Computed values

Q: What does r²SCAN+U give for CsUBr6 (space group R-3m)?
A: The net magnetic moment is 0.00 μB/atom.

Task: estimate the r²SCAN result for Mn2Ni9As (space group P4/mmm).
Answer: field gradient Vzz (Mn) 0.36 ×10²¹ V/m², field gradient's asymmetry (Mn) 0.00, quadrupole coupling size (Mn) 2.84 MHz, highest NQR line (Mn) 0.853 MHz, field gradient Vzz (As) 1.95 ×10²¹ V/m² and field gradient's asymmetry (As) 0.00

Task: estimate the r²SCAN + spin-orbit coupling result for FrBrCl3 (space group P1).
Answer: valence spin splitting 7 meV, valence spin splitting coefficient α 0.07 eV Å and conduction spin splitting 19 meV

Q: What does r²SCAN give for Sc2Pt5Zn (space group Pbam)?
A: The electrons per atom (filled shells, Sc 3d) is 1.9, the band centre from the Fermi level (filled shells, Sc 3d) is -3.81 eV, the electrons per atom (filled shells, Pt 5d) is 9.0, the band centre from the Fermi level (filled shells, Pt 5d) is -3.97 eV, the electrons per atom (filled shells, Zn 3d) is 10 and the band centre from the Fermi level (filled shells, Zn 3d) is -7.73 eV.

Q: What does r²SCAN+rVV10 give for BiHfSe (space group P3m1)?
A: The volume is 26.9 Å³/atom.

Task: estimate the r²SCAN result for Ba2Zn4AlSn3 (space group P-4m2).
Answer: density 6.19 g/cm³

Task: estimate the r²SCAN result for Pb3Zr2TiO9 (space group Cm).
Answer: mean Bader charge (Pb) 1.39 e, mean Bader charge (Zr) 2.66 e, mean Bader charge (Ti) 2.29 e and mean Bader charge (O) -1.31 e

Q: What does r²SCAN give for YSc3Ir2 (space group Pmc21)?
A: The absorption of a small sphere in water (400 to 700 nm) is 14 μm²/μm³ and the absorption of a small sphere in water (700 to 1350 nm) is 5.6 μm²/μm³.

Task: estimate the r²SCAN result for Mg3Pt5 (space group Pbam).
Answer: interband ε2 (3 eV) 11 and interband ε2 (5 eV) 5.9

Q: What does r²SCAN+U give for RbMn2Ti2O7 (space group Imm2)?
A: The mean Bader charge (Rb) is 0.86 e, the mean Bader charge (Mn) is 1.65 e, the mean Bader charge (Ti) is 2.31 e and the mean Bader charge (O) is -1.25 e.

Q: What does r²SCAN give for Ta2NiGa3 (space group P63/mmc)?
A: The interband ε2 (3 eV) is 16 and the interband ε2 (5 eV) is 12.

Task: estimate the r²SCAN+U result for CuCr4O12 (space group C2).
Answer: volume 13.7 Å³/atom